When a Li substitutional on Al (LiAl) in AlAs (in the q = -2 charge state) is calculated with r2SCAN, the distance of the lithium atom from its nominal lattice position is 0.01 Å.
When a substitutional Li atom (LiGe) in Ge (charge state -1, 2 unpaired electrons) is calculated with r2SCAN (remark: rough, as its electronic state depends on the k-points), the distance of the lithium atom from its nominal lattice position is 0.04 Å.